First-principles data

compound  symmetry  method  E_form [eV/atom]  experiment
MgAlTe2I  #122  r2SCAN+rVV10  -0.81  -
Na2GeHTe3O12F  #8  DFT (r2SCAN)  -1.43  -
magnesium molybdenum oxide Mg11Mo12O48  #12  r2SCAN+U  -2.28  -
Ca2Mg4AsP3  #164  r2SCAN+rVV10  -1.14  -
Mn-Ni compound MnNi2  #71  DFT (r2SCAN)  -0.13  -
Zn8(NH2)3(OH)2F11  #1  hybrid DFT (HSE06)  -1.61  -
eta-AuSn4  #68  r2SCAN+rVV10  -0.01  AuSn4 (phase not stated): formation enthalpy -9.25 kcal/mol (298.15 K)
Ru-In compound Ru2In3  #139  r2SCAN+rVV10  -0.01  -
Au-Tl-Sn compound Au2TlSn2  #139  r2SCAN+rVV10  -0.02  -
Co-Rh compound CoRh3  #194  DFT (r2SCAN)  0.00  -
tin arsenide Sn7As18  #166  r2SCAN+rVV10  -0.01  -
strontium manganese titanium oxide Sr3MnTi4O12  #137  r2SCAN+U  -3.25  -
indium sulfide InS  #187  rev-vdW-DF2  -0.55  InS (Pnnm): formation enthalpy -32 kcal/mol (298 K)
scandium zirconium sulfide Sc2Zr5S13  #2  r2SCAN+rVV10  -1.88  -
Bi3OTe3  #176  r2SCAN+rVV10  -0.39  -
CaLaAlSiN4  #4  hybrid DFT (HSE06)  -1.34  -